gaseous P4 (name: tetraphosphorus) was studied in B2GP-PLYP-D3(BJ)//ωB97X-D3(BJ), where its ionization energy without geometry relaxation equals 9.63 eV.
Within HISS, a Zn vacancy in indium gallium zinc oxide (space group P2/m, no. 10) (ordered-cation model, N↑ − N↓ equivalent to 0 μB at q = 0 and 1 μB at q = -1, q = 0 not in its lowest-energy configuration but a metastable one) (remark: one charge is never the lowest (negative U); may be a broken-symmetry spin state; such values missed their lab check) is found to have a relaxation energy in charge state 0, from the equilibrium geometry of charge state -1 of 1.15 eV, a Huang–Rhys S of the final charge state 0 after a vertical transition at the geometry of charge state -1 of 37, a ħω_eff, charge state q = 0, along the 0/-1 configuration coordinate of 27 meV, a relaxation energy in charge state -1, from the equilibrium geometry of charge state 0 of 1.37 eV, a Huang–Rhys S of the final charge state -1 after a vertical transition at the geometry of charge state 0 of 40 and a ħω_eff, charge state q = -1, along the 0/-1 configuration coordinate of 30 meV.
Within r2SCAN with HSE06 band edges + a polaron self-interaction correction, an Y substitutional on Al in aluminium nitride (remark: such peaks were too low in GaN) is found to have a photoluminescence peak energy for radiative recombination of a conduction-band electron with the defect in charge state +1 of 4.46 eV.
Within ωB97M-V//r2SCAN+rVV10 with a CCSD(T) cluster correction, the etch step (*Si)GeH2F → *SiH + GeHF(g) (GeHF leaving) on Si(111):H with one H per top Si (1.15 nm² supercell) (remark: r2SCAN+rVV10 missed its lab check on barriers; a higher saddle may lie on the way; other bonds change too; the products lie above the transition state; the saddle covers only a later part of the step) is found to have a kinetic barrier of 1.32 eV and a maximum energy climb along the path through desorption, from any state to a later one of 1.50 eV.
Within HSE06 + transition-state theory with a kT/h prefactor, an undercoordinated Si atom (two bonds to O, one to Si, one dangling) near the boundary between SiO₂ and the (110) surface of Si₀.₇₅Ge₀.₂₅ strained to a Si substrate (1.4 Å into the amorphous SiO2 from interface 1, total charge 0, reaction: Si-H → bare Si + H on a nearby anion) (remark: one path at one site in one model; this method missed its lab check) is found to have a base-10 logarithm of the zero-point-corrected forward rate in s⁻¹ at 125 °C of -29.5, a base-10 logarithm of the zero-point-corrected forward rate in s⁻¹ at 400 °C of -11.9, a log10 k_−1 (k_−1 in s⁻¹, reverse step, ZPE-corrected) at 125 °C of 3.0 and a log10 k_−1 (k_−1 in s⁻¹, reverse step, ZPE-corrected) at 400 °C of 7.3.
Co(CO)3(NO) adsorbed on bare NiAl(110) (coverage 1.08 per nm², intact) was studied in vdW-DF2 (remark: the same calculation in r2SCAN+rVV10 missed its lab check), where its adsorbate binding energy Eb (more negative = stronger binding) equals -1.23 eV.
gaseous MoCl3(PMe3)⁻ (quintet, anion of: trichloro(trimethylphosphine)molybdenum) was studied in r2SCAN-D4//ωB97X-D3(BJ), where its quintet-to-singlet electronic energy change equals 0.59 eV and its E(triplet) − E(quintet) equals 0.62 eV.
Within r2SCAN+rVV10, Y-Nb co-doped m-HfO₂ (P21/c), 6.25 cat% Y and 6.25 cat% Nb (on a (001) polar-phase template at +2% epitaxial strain, in its own energetically favored orientation, one Hf₂₈Y₂Nb₂O₆₄ quasirandom configuration) is found to have a mass density ρ of 9.563 g/cm^3 and an effective infrared-active mode frequency of 338 cm^-1.